Simulation summary

[DFT (r2SCAN)] m-HfO2, vacancy-tin pair (VO–SnHf), O site (3 × Hf, 2.04–2.14 Å), q = 0 (remark: such values missed their lab check): initial-state chemical shift of the oxygen 1s binding energy for one atom 2.3 Å from the centre of the defect, referenced to the perfect lattice = -0.13 eV, initial-state chemical shift of the oxygen 1s binding energy for one atom 2.4 Å from the centre of the defect, referenced to the perfect lattice = -0.10 eV, initial-state chemical shift of the oxygen 1s binding energy for one atom 2.5 Å from the centre of the defect, referenced to the perfect lattice = -0.09 eV, initial-state chemical shift of the oxygen 1s binding energy for one atom 2.6 Å from the centre of the defect, referenced to the perfect lattice = -0.12 eV, initial-state chemical shift of the oxygen 1s binding energy for one atom 2.9 Å from the centre of the defect, referenced to the perfect lattice = 0.20 eV, oxygen 1s initial-state core-level shift (CLS) in binding energy with respect to the pristine crystal, for the one atom with the lower value among 2 inequivalent types 3.0 Å from the center of the defect = 0.08 eV
[DFT (r2SCAN)] ordered Hf0.5Zr0.5O2 (Pc), vacancy-tungsten pair (VZr–WHf), -2 charge state, polar o-phase, Hf and Zr ordered on alternate (001) planes (remark: such values missed their lab check): initial-state chemical shift of the oxygen 1s binding energy for one atom 0.9 Å from the centre of the defect, referenced to the perfect lattice = 0.86 eV, initial-state chemical shift of the oxygen 1s binding energy for one atom 2.1 Å from the centre of the defect, referenced to the perfect lattice = -0.86 eV, initial-state chemical shift of the oxygen 1s binding energy for one atom 2.2 Å from the centre of the defect, referenced to the perfect lattice = 1.11 eV, initial-state chemical shift of the oxygen 1s binding energy for one atom 2.6 Å from the centre of the defect, referenced to the perfect lattice = 0.39 eV, initial-state chemical shift of the oxygen 1s binding energy for one atom 2.7 Å from the centre of the defect, referenced to the perfect lattice = 0.44 eV, initial-state chemical shift of the oxygen 1s binding energy for one atom 2.9 Å from the centre of the defect, referenced to the perfect lattice = -0.79 eV
[DFT (r2SCAN)] tetragonal SrTiO3 (I4/mcm), Zn on Ti's site, charge -2 (remark: such values missed their lab check): initial-state O 1s core-level binding-energy shift relative to the perfect crystal, averaged over 6 atoms 2.0 Å from the defect center = -0.18 eV
[DFT (r2SCAN)] corundum (Al2O3), oxygen-germanium pair (O_i–Ge_Al), q = -3 (remark: such values missed their lab check): initial-state chemical shift of the oxygen 1s binding energy for one atom 0.4 Å from the centre of the defect, referenced to the perfect lattice = -2.12 eV, initial-state chemical shift of the oxygen 1s binding energy for one atom 1.8 Å from the centre of the defect, referenced to the perfect lattice = -2.45 eV, initial-state chemical shift of the oxygen 1s binding energy for one atom 2.3 Å from the centre of the defect, referenced to the perfect lattice = -1.85 eV, initial-state chemical shift of the oxygen 1s binding energy for one atom 2.5 Å from the centre of the defect, referenced to the perfect lattice = -1.08 eV, initial-state chemical shift of the oxygen 1s binding energy for one atom 2.6 Å from the centre of the defect, referenced to the perfect lattice = -1.88 eV, initial-state chemical shift of the oxygen 1s binding energy for one atom 3.1 Å from the centre of the defect, referenced to the perfect lattice = -0.88 eV
[DFT (r2SCAN)] bixbyite In2O3 (Ia-3), tungsten-nitrogen pair (WIn–NO), In site (6 × O, 2.13–2.23 Å), q = +2 (remark: such values missed their lab check): initial-state O 1s core-level binding energy shift relative to the pristine crystal for an atom 3.5 Å from the defect center (higher value of 2 inequivalent site types at that distance) = 0.70 eV, initial-state chemical shift of the oxygen 1s binding energy for one atom 3.6 Å from the centre of the defect, referenced to the perfect lattice = 0.59 eV, oxygen 1s initial-state core-level shift (CLS) in binding energy with respect to the pristine crystal, for the one atom with the lower value among 2 inequivalent types 3.7 Å from the center of the defect = 0.60 eV, initial-state O 1s core-level binding energy shift relative to the pristine crystal for an atom 3.7 Å from the defect center (higher value of 2 inequivalent site types at that distance) = 0.67 eV, initial-state chemical shift of the oxygen 1s binding energy for one atom 3.8 Å from the centre of the defect, referenced to the perfect lattice = 0.59 eV
[DFT (r2SCAN)] alpha-quartz SiO2 (P3221), hydrogen-zirconium pair (H_i–Zr_Si), q = -1 (remark: such values missed their lab check): initial-state chemical shift of the oxygen 1s binding energy for one atom 3.0 Å from the centre of the defect, referenced to the perfect lattice = -1.20 eV, initial-state chemical shift of the oxygen 1s binding energy for one atom 3.2 Å from the centre of the defect, referenced to the perfect lattice = -0.77 eV, initial-state chemical shift of the oxygen 1s binding energy for one atom 3.6 Å from the centre of the defect, referenced to the perfect lattice = -0.78 eV, initial-state chemical shift of the oxygen 1s binding energy for one atom 3.7 Å from the centre of the defect, referenced to the perfect lattice = -1.80 eV
[DFT (r2SCAN)] ZnO, vacancy-lithium pair (VO–LiZn), q = +1 (remark: such values missed their lab check): initial-state chemical shift of the oxygen 1s binding energy for one atom 2.3 Å from the centre of the defect, referenced to the perfect lattice = -0.25 eV, initial-state O 1s core-level binding-energy shift relative to the perfect crystal, averaged over 2 atoms 2.4 Å from the defect center = -0.30 eV, initial-state chemical shift of the oxygen 1s binding energy for one atom 3.4 Å from the centre of the defect, referenced to the perfect lattice = 0.67 eV, initial-state O 1s core-level binding-energy shift relative to the perfect crystal, averaged over 2 atoms 3.5 Å from the defect center = 0.66 eV, initial-state O 1s core-level binding-energy shift relative to the perfect crystal, averaged over 2 atoms 4.3 Å from the defect center = 0.70 eV
[DFT (r2SCAN)] monoclinic Ga2O3, oxygen self-interstitial (O_i), q = -2 (remark: such values missed their lab check): initial-state O 1s core-level binding-energy shift relative to the perfect crystal, averaged over 2 atoms 3.4 Å from the defect center = -0.42 eV, initial-state O 1s core-level binding-energy shift relative to the perfect crystal, averaged over 2 atoms 4.1 Å from the defect center = -1.09 eV
[DFT (r2SCAN)] hexagonal La2O3 (P-3m1), N on O's site, charge -1, on the O site with 4 La at 2.37 to 2.45 Å (remark: such values missed their lab check): initial-state O 1s core-level binding-energy shift relative to the perfect crystal, averaged over 3 atoms 3.0 Å from the defect center = -0.12 eV, initial-state O 1s core-level binding-energy shift relative to the perfect crystal, averaged over 3 atoms 3.2 Å from the defect center = -0.13 eV, initial-state O 1s core-level binding-energy shift relative to the perfect crystal, averaged over 4 atoms 3.9 Å from the defect center = -0.10 eV
[DFT (r2SCAN)] InGaZnO4 (P2/m), silicon-silicon pair (SiGa–SiGa), row-ordered Ga/Zn, charge state +2 (remark: such values missed their lab check): initial-state O 1s core-level binding-energy shift relative to the perfect crystal, averaged over 2 atoms 1.4 Å from the defect center = 0.69 eV, initial-state O 1s core-level binding-energy shift relative to the perfect crystal, averaged over 4 atoms 2.4 Å from the defect center = 1.06 eV, initial-state O 1s core-level binding-energy shift relative to the perfect crystal, averaged over 2 atoms 3.4 Å from the defect center = 0.97 eV
[DFT (r2SCAN)] monoclinic ZrO2, vacancy-fluorine pair (VZr–FO), O site (3 × Zr, 2.05–2.16 Å), q = -3 (remark: such values missed their lab check): initial-state chemical shift of the oxygen 1s binding energy for one atom 3.3 Å from the centre of the defect, referenced to the perfect lattice = -0.37 eV, initial-state chemical shift of the oxygen 1s binding energy for one atom 3.4 Å from the centre of the defect, referenced to the perfect lattice = -0.46 eV, oxygen 1s initial-state core-level shift (CLS) in binding energy with respect to the pristine crystal, for the one atom with the lower value among 2 inequivalent types 3.5 Å from the center of the defect = -0.96 eV, initial-state O 1s core-level binding energy shift relative to the pristine crystal for an atom 3.5 Å from the defect center (higher value of 2 inequivalent site types at that distance) = -0.42 eV, initial-state O 1s core-level binding-energy shift relative to the perfect crystal, averaged over 2 atoms 3.6 Å from the defect center = -0.34 eV
[DFT (r2SCAN)] HfSiO4 (I41/amd), fluorine substituting for oxygen (FO), q = +1 (remark: such values missed their lab check): initial-state chemical shift of the oxygen 1s binding energy for one atom 3.3 Å from the centre of the defect, referenced to the perfect lattice = 0.26 eV, initial-state chemical shift of the oxygen 1s binding energy for one atom 4.2 Å from the centre of the defect, referenced to the perfect lattice = 0.58 eV, initial-state chemical shift of the oxygen 1s binding energy for one atom 4.3 Å from the centre of the defect, referenced to the perfect lattice = 0.46 eV